Calculated properties

We ran HSE06 hybrid DFT on dicalcium germanate (Ca2GeO4) [No. 14] and found that its computed smallest direct gap is 5.521 eV.